At the r²SCAN+rVV10 level, one Kr atom in low-density a-SiO2 (guest at the saddle point in one glass model's migration bottleneck, inside a ring with 8 Si and 8 O members, centred 2.72 Å from the nearest atom before gas insertion, tightest contact Kr to O 2.95 Å) (remark: the glass is a bond-switching model) shows a highest harmonic frequency of the guest (host atoms fixed) of 120 1/cm and a 2nd highest harmonic frequency from the guest-only partial Hessian of 70 1/cm.